When Mg2SiO4 [Fd-3m, No. 227] is calculated with PBEsol+D3(BJ), the theoretical largest energy gap near the Fermi level is 4.939 eV and the theoretical ε(lowest unoccupied) − ε(highest occupied) is 4.939 eV. Experimentally, Mg2SiO4 (forsterite, Pnma) has a band gap of 8.8 eV.
We ran HSEsol on the (010) face of iron hafnium silicide (Fe2Hf3Si4) [C2/m, No. 12] (slab thickness = 3.9 Å) (remark: doubtful: it includes the strain energy of another functional's geometry) and found that its surface energy per unit area is 1.83 J/m^2.
We ran HSE06 on tin substituting for bismuth in bismuth molybdenum oxide (Bi2MoO6) [P42/mnm, No. 136] (doped with 25% tin) (remark: doubtful: the k-mesh, or the interpolation on it, may be too coarse) and found that its theoretical largest energy gap near the Fermi level is 1.116 eV, its net μ_spin per cell is 0.500 Bohr magnetons and its max. atomic spin moment ms is 0.242 Bohr magnetons. Experiment gives undoped Bi2MoO6 (Pca21) a band gap of 2.6 eV.
We ran LDA (VWN) on tetragonal CdCu2GeSe4 and found that its theoretical ε(lowest unoccupied) − ε(highest occupied) is 0.000 eV.
We ran PBEsol on intermetallic Hf2TiCu3Ga3 [Amm2, No. 38] and found that its heat of formation is -0.39 eV atom⁻¹.
When intermetallic HfNbAu [P4/nmm, No. 129] is calculated with r2SCAN, the atomic volume is 18.8 Å3/atom.
When a nanosheet of ordered NiSe0.5S1.5 is calculated with r2SCAN, the valence band maximum below the vacuum level is 5.70 eV.
We ran HSE06 on lanthanum yttrium bismuth telluride (La2YBiTe2) [C2, No. 5] and found that its theoretical E_gap is 0.00 eV.
We ran AM05 on hafnium substituting for aluminum in aluminum boride (AlB2) [P6/mmm, No. 191] (1/18 substitution) (remark: doubtful: it includes the strain energy of another functional's geometry) and found that its substitutional energy is -1.86 eV.
When the (100) face of intermetallic Pt2Cu [Pnma, No. 62] (slab thickness = 7.6 Å) is calculated with HISS+SOC, the WF is 5.42 eV.
We ran WC on the (100) face of Al2In3As4Sb [Imm2, No. 44] (slab thickness = 8.5 Å) (remark: doubtful: it includes the strain energy of another functional's geometry) and found that its surface energy per unit area is 0.59 J/m^2.
We ran PBEsol on the (101) face of intermetallic Hf5Fe4Pd [P4/mmm, No. 123] (slab thickness = 6.0 Å) and found that its surface energy per unit area is 2.71 J/m^2.